Simulation summary

Compound & System & Method & Remark & ΔE relative to on-surface F [eV] \\
\hline
subsurface interstitial F under the stepped Ir(211) surface & the most weakly bound atom of an adsorbed layer of 9.6 F atoms/nm² (7 per cell), with the others left on the surface, most stable site up to 2.15 Å deep & r2SCAN+rVV10 on rescaled rev-vdW-DF2 geometries & the same calculation in rev-vdW-DF2 missed its lab check on pure metals; metastable, as a structure with a displaced host atom lies over 1 eV lower & 5.25 \\